DFT results

vdW-DF-cx gives Ni₃Tl₂Se₂ (space group R3̄m) (remark: doubtful: it includes the strain energy of another functional's geometry) a formation energy from the elements of -0.12 eV/atom.
WC predicts that LaPb (space group Pm3̄m) has a formation energy from the elements of -0.56 eV/atom.
r²SCAN gives Nb₃InN (space group Cmcm) a formation energy from the elements of -0.57 eV/atom.
PET-OMat-S (machine-learned potential) gives BaNiBi2 (space group Cmcm) a formation energy from the elements of -0.44 eV/atom.
r²SCAN+rVV10 predicts that Al₂B₃N₃Sb₂ (space group R3m) has a formation energy from the elements of -0.05 eV/atom.
SG4 predicts that Cs2CdPb (space group Cmcm) has a formation energy from the elements of -0.11 eV/atom.
vdW-DF3-opt1 gives Sc₅SiTe₄ (space group I4/m) (remark: doubtful: it includes the strain energy of another functional's geometry) a formation energy from the elements of -1.14 eV/atom.
PBEsol+D3 predicts that MgBi₂O₆ (space group P3̄1m) has a formation energy from the elements of -1.29 eV/atom.
r²SCAN gives UFe₄C₄ (space group I4/m) (remark: doubtful: it includes the strain energy of another functional's geometry) a formation energy from the elements of 0.09 eV/atom.
OFR2 gives IrPtNi₄Al₆ (space group I4mm) a formation energy from the elements of -0.74 eV/atom.
In the lab, WC (simple hexagonal, P-6m2) shows a formation enthalpy of -0.194 eV/atom (298 K). GGA-PBEsol predicts that rock-salt tungsten monocarbide has a formation energy from the elements of 0.22 eV/atom.
HSE predicts that MnGe2 (space group C2/m) (remark: doubtful: it includes the strain energy of another functional's geometry) has a formation energy from the elements of 0.53 eV/atom.
LDA gives Ge₃SSe₂Te₃ (space group P3m1) (remark: doubtful: it includes the strain energy of another functional's geometry) a formation energy from the elements of -0.04 eV/atom.
HSE predicts that CuZn₅Ga₄ (space group R3̄m) (remark: doubtful: it includes the strain energy of another functional's geometry) has a formation energy from the elements of 0.06 eV/atom.
HSE predicts that In₂Cu₂BiSb (space group P4̄m2) (remark: doubtful: it includes the strain energy of another functional's geometry) has a formation energy from the elements of 0.01 eV/atom.
GGA-PBEsol predicts that NiRhF₆ (space group P3̄1c) has a formation energy from the elements of -1.58 eV/atom.
TM predicts that Nb₂Ta₃Mo₄ (space group P3̄m1) (remark: doubtful: it includes the strain energy of another functional's geometry) has a formation energy from the elements of -0.14 eV/atom.
HSE predicts that PdNi₇Ge₄ (space group P3̄m1) has a formation energy from the elements of -0.34 eV/atom.
GGA-PBEsol predicts that NiTa3Nb2Ru6 (space group P4mm) has a formation energy from the elements of -0.22 eV/atom.
MACE-MPA-0 (machine-learned potential) predicts that TbInS₂ (space group R3̄m) has a formation energy from the elements of -1.41 eV/atom.
r²SCAN gives AgCo5Al6 (space group Cmmm) (remark: doubtful) a formation energy from the elements of -0.41 eV/atom.
r²SCAN gives ZnSiPBi (space group Cc) a formation energy from the elements of -0.05 eV/atom.
HSE gives SnAl2GeP4 (space group Amm2) (Amm2 order with 0% unlike pairs) (remark: doubtful: it includes the strain energy of another functional's geometry) a formation energy from the elements of -0.20 eV/atom.
HSE gives CsSrCaO6I (space group R3) (remark: doubtful: two programs disagree under PBEsol) a formation energy from the elements of -1.75 eV/atom.
PET-OMat-S (machine-learned potential) predicts that Nb₂MnIr₂NiAl₂ (space group P4̄m2) has a formation energy from the elements of -0.54 eV/atom.
RPA@r²SCAN predicts that Te₂Se (space group P6₃mc) (initial space group P63mc) has a formation energy from the elements of 0.07 eV/atom.
r²SCAN gives cubic perovskite SrTaO3 (space group Pm-3m) a formation energy from the elements of -3.12 eV/atom.
PET-OMat-S (machine-learned potential) gives Cd₃ZnSeTe₃ (space group P3m1) a formation energy from the elements of -0.49 eV/atom.
r²SCAN predicts that antiperovskite Y₃TlC (space group Pm3̄m) has a formation energy from the elements of -0.69 eV/atom.
WC gives MgRuNi₂C (space group P4/mmm) (remark: doubtful: it includes the strain energy of another functional's geometry) a formation energy from the elements of -0.14 eV/atom.
r²SCAN+SOC predicts that Mg2Ge2P3As (space group Amm2) (P1 order with 50% unlike pairs) (remark: doubtful: it includes the strain energy of another functional's geometry) has a formation energy from the elements of -0.27 eV/atom.
optB88-vdW gives TiMnPdCd (space group Pmmm) (remark: doubtful: it includes the strain energy of another functional's geometry) a formation energy from the elements of -0.11 eV/atom.